crystal  space group  case  functional  result
SnZn2Mg2Ge3O12  #146  -  MACE-MPA-0 (machine-learned potential)  B0 155 GPa
Ba2Ge(010) slab  #62  slab thickness = 10.9 Å  PBE  average distance from each atom to its closest neighbor 3.294 Å; z_max − z_min of the slab's atomic positions 9.054 Å; closest atom–atom distance 3.248 Å